According to LAK on r²SCAN geometries, Sn-doped anatase TiO2 (I41/amd) with 1.56% of the Ti sites substituted (4.6×10²⁰ cm⁻³) (periodic neutral impurities, r2SCAN lattice of the undoped host, spin-orbit coupling neglected) (remark: not checked against measurements) has a doping-induced valence band edge shift (aligned at the host cores) of -0.005 eV, a valence-band-edge spectral weight after doping of 100 %, a fraction of the valence band edge state on tin of 0.0 %, a shift of the conduction band minimum on doping, referenced to the host atomic cores of 0.023 eV, a CBM spectral weight of 97 % and a CBM weight on Sn of 0.0 %. According to LAK on r²SCAN geometries, In2O3 (Ia-3) with Mo on 1.56% of the In sites (4.8×10²⁰ cm⁻³) (periodic array of neutral dopants, site beside 6 O, at the undoped r2SCAN lattice, site symmetry -3, no spin-orbit coupling) (remark: not checked against measurements; another form is close in energy, and other methods may prefer it; dopant states pin the Fermi level, so the carrier count is an estimate) has a doping-induced valence band edge shift (aligned at the host cores) of -0.014 eV, a valence-band-edge spectral weight after doping of 96 %, a fraction of the valence band edge state on molybdenum of 0.1 %, a spin splitting at the top of the valence band (E_minority − E_majority) of 0.007 eV, a shift of the conduction band minimum on doping, referenced to the host atomic cores of 0.027 eV and a CBM spectral weight of 89 %. According to DFT (r2SCAN), ZnO (P63mc) with B on 1.39% of the Zn sites (5.9×10²⁰ cm⁻³) (periodic array of neutral dopants, at the undoped r2SCAN lattice, no spin-orbit coupling) (remark: not checked against measurements) has a doping-induced valence band edge shift (aligned at the host cores) of -0.030 eV, a valence-band-edge spectral weight after doping of 93 %, a fraction of the valence band edge state on boron of 0.0 %, a shift of the conduction band minimum on doping, referenced to the host atomic cores of -0.047 eV, a CBM spectral weight of 98 % and a CBM weight on B of 0.4 %. At the DFT (r2SCAN) level, monoclinic β-Ga2O3 (C2/m) with 1.67% of the Ga atoms replaced by As (6.3×10²⁰ cm⁻³) (r2SCAN cell dimensions of the dopant-free crystal, periodic neutral dopants on 6-coordinate sites with O ligands, local point group m, spin-orbit effects excluded) (remark: not checked against measurements; another form is close in energy, and other methods may prefer it) shows a doping-induced valence band edge shift (aligned at the host cores) of -0.017 eV, a valence-band-edge spectral weight after doping of 98 %, a fraction of the valence band edge state on arsenic of 0.0 %, a shift of the conduction band minimum on doping, referenced to the host atomic cores of 0.172 eV, a CBM spectral weight of 86 % and a CBM weight on As of 2.9 %. At the TASK on r²SCAN geometries level, BAs (F-43m) at 6.25% Sn occupancy of the B site (2.3×10²¹ Sn atoms per cm³) (periodic neutral impurities, r2SCAN lattice of the undoped host, spin-orbit coupling neglected) (remark: not checked against measurements) shows a doping-induced valence band edge shift (aligned at the host cores) of 0.031 eV, a valence-band-edge spectral weight after doping of 92 %, a fraction of the valence band edge state on tin of 6.0 %, a shift of the conduction band minimum on doping, referenced to the host atomic cores of -0.225 eV, a CBM spectral weight of 91 % and a CBM weight on Sn of 10 %. According to LAK on r²SCAN geometries, heavily doped CdTe (F-43m) with 1.56% substitution of Cd by Na ([Na] = 2.3×10²⁰ cm⁻³) (periodically arranged neutral impurities, cell dimensions from r2SCAN+rVV10 for the undoped crystal, no spin-orbit interaction) (remark: not checked against measurements) has a doping-induced valence band edge shift (aligned at the host cores) of 0.030 eV, a valence-band-edge spectral weight after doping of 96 %, a fraction of the valence band edge state on sodium of 0.1 %, a shift of the conduction band minimum on doping, referenced to the host atomic cores of 0.043 eV, a CBM spectral weight of 98 % and a CBM weight on Na of 0.1 %. According to DFT (r2SCAN), ZnTe (F-43m) with Li on 3.12% of the Zn sites (5.6×10²⁰ cm⁻³) (periodic array of neutral dopants, at the undoped r2SCAN+rVV10 lattice, no spin-orbit coupling) (remark: not checked against measurements) has a doping-induced valence band edge shift (aligned at the host cores) of 0.043 eV, a valence-band-edge spectral weight after doping of 99 %, a fraction of the valence band edge state on lithium of 0.3 %, a shift of the conduction band minimum on doping, referenced to the host atomic cores of 0.070 eV, a CBM spectral weight of 93 % and a CBM weight on Li of 0.1 %. According to DFT (r2SCAN), α-phase Ga2O3 (space group R-3c) with 3.12% of the Ga atoms replaced by Ge (1.3×10²¹ cm⁻³) (periodic neutral impurities, r2SCAN lattice of the undoped host, spin-orbit coupling neglected) (remark: not checked against measurements) has a doping-induced valence band edge shift (aligned at the host cores) of -0.040 eV, a valence-band-edge spectral weight after doping of 98 %, a fraction of the valence band edge state on germanium of 0.0 %, a shift of the conduction band minimum on doping, referenced to the host atomic cores of -0.141 eV, a CBM spectral weight of 98 % and a CBM weight on Ge of 3.7 %. At the TASK on r²SCAN geometries level, α-Ga2O3 (R-3c) doped with Cl on 1.04% of the O sites (6.5×10²⁰ cm⁻³) (periodic neutral impurities, r2SCAN lattice of the undoped host, spin-orbit coupling neglected) (remark: not checked against measurements) shows a doping-induced valence band edge shift (aligned at the host cores) of -0.011 eV, a valence-band-edge spectral weight after doping of 98 %, a fraction of the valence band edge state on chlorine of 0.7 %, a shift of the conduction band minimum on doping, referenced to the host atomic cores of -0.009 eV, a CBM spectral weight of 99 % and a CBM weight on Cl of 0.5 %. At the LAK on r²SCAN geometries level, heavily doped AlP (F-43m) with 3.12% substitution of Al by C ([C] = 7.6×10²⁰ cm⁻³) (periodic neutral impurities, r2SCAN lattice of the undoped host, spin-orbit coupling neglected) (remark: not checked against measurements) shows a doping-induced valence band edge shift (aligned at the host cores) of 0.034 eV, a valence-band-edge spectral weight after doping of 97 %, a fraction of the valence band edge state on carbon of 0.4 %, a spin splitting at the top of the valence band (E_minority − E_majority) of 0.016 eV, a shift of the conduction band minimum on doping, referenced to the host atomic cores of -0.006 eV and a CBM spectral weight of 92 %.